We ran GGA-PBEsol on Nb2RuCu in P4/mmm, tetragonal (-1% uniaxial strain parallel to [001]) and found that its N(E) within ~0.2 eV of E_F is 0.798 states/eV per atom, its average band velocity magnitude at E_F is 3.156 10⁵ m/s, its strain energy per atom is 0.390 meV/atom and its σ (uniaxial, tension positive) is -1.024 GPa.
We ran r²SCAN on MoV4C5 in R-3m (at 8 GPa) and found that its N(E) within ~0.2 eV of E_F is 0.565 states/eV per atom.
We ran GGA-PBEsol on purple plague (Al2Au) in Fm-3m, cubic and found that its N(E) within ~0.2 eV of E_F is 0.302 states/eV per atom and its average band velocity magnitude at E_F is 11.04 10⁵ m/s.
We ran revTPSS on WMoGeSi3 in P4mm, tetragonal (-2% (001) biaxial strain) and found that its N(E) within ~0.2 eV of E_F is 0.127 states/eV per atom.
When TiP-type ZrAs is calculated with revPBE, the N(E) within ~0.2 eV of E_F is 0.331 states/eV per atom.
When a 2D form of TaTe2 is calculated with MS2, the N(E) within ~0.2 eV of E_F is 0.658 states/eV per atom.
When AuCu3-type ScIn3 in Pm-3m, cubic (cell parameters taken from YIn3) is calculated with GGA-PBEsol, the N(E) within ~0.2 eV of E_F is 0.521 states/eV per atom, the direction-averaged Drude plasma frequency is 6.067 eV and the ρ_0λ averaged over transport directions is 10.78 10⁻¹⁶ Ω m².
We ran GGA-PBEsol on a 2D form of ZrSnSe4 (cell parameters taken from ZrSnS4) and found that its N(E) within ~0.2 eV of E_F is 0.204 states/eV per atom.
When CaZrPd4As2 in R-3m, rhombohedral (2 GPa) is calculated with GGA-PBE, the N(E) within ~0.2 eV of E_F is 0.160 states/eV per atom.
When NaLiSn4As4 in P2/m (+1.6% biaxial strain in the (001) plane) is calculated with SCAN, the N(E) within ~0.2 eV of E_F is 0.311 states/eV per atom.
We ran GGA-PBEsol on CrW2CN2 in Imm2 (on the lattice of CrNb2CN2) and found that its N(E) within ~0.2 eV of E_F is 0.511 states/eV per atom, its spin polarisation near the Fermi level is 26.19 % and its largest atomic spin magnetic moment is 2.360 Bohr magnetons.
We ran r²SCAN+rVV10 on PbCdO2 in Pmma, orthorhombic (remark: doubtful) and found that its N(E) within ~0.2 eV of E_F is 0.021 states/eV per atom.